Computed values

According to ωB97M-V with measured sublimation enthalpies, the balanced reaction Ru(PF₃)₅(g) + 15 CH₃CH(CH₃)OH(g) ⟶ Ru(s) + 15 HF(g) + 5 PH₃(g) + 15 CH₃C(CH₃)O(g) (remark: this method missed its lab check) has a ΔrH(298 K) of 18.78 eV. According to ωB97M(2) with measured sublimation enthalpies, the net deposition reaction MoCl₅ (g) + 5⁄2 CH₃OH (g) -> Mo (s) + 5⁄2 HCHO (g) + 5 HCl (g) (remark: the same calculation in ωB97M-V missed its lab check) has a ΔrH(298 K) of 1.80 eV.